Simulation summary

1. NaCu$_{2}$Sn in P-3m1: r2SCAN+rVV10 calculated density 5.60 g/cm³, formation energy ΔE$_{cp}$ relative to the most competing phases 112 meV per atom, cohesive energy (E$_{coh}$) 3.24 eV per atom, density of states at the Fermi level 0.19 per eV per atom
2. Zn$_{2}$GeSiAs$_{4}$ in I-4: r2SCANh V/N 22 Å^3/atom
3. KAgGa$_{2}$O$_{4}$ in Pc: HSE06 V/N 15 Å^3/atom
4. Na2Nb2As2O in I4/mmm: GGA-PBEsol V/N 19 Å^3/atom
5. LiMn$_{3}$Sb$_{2}$ in P4/nmm: r²SCAN V/N 20 Å^3/atom
6. zirconium nitride in P6$_{3}$/mmc: LDA rigidity modulus 182 GPa, Young's modulus (Y) 450 GPa; vs measured: ZrN (NaCl type, Fm-3m): shear modulus 159 GPa; ZrN (fcc, Fm-3m): Young's modulus 510 GPa
7. TlScHf2S6 in P-31m: r²SCAN calculated density 4.82 g/cm³, formation energy ΔE$_{cp}$ relative to the most competing phases -5 meV per atom, cohesive energy (E$_{coh}$) 5.39 eV per atom
8. CsAuGa2S4 in P2/m: HSE06 computed band gap 4.0 eV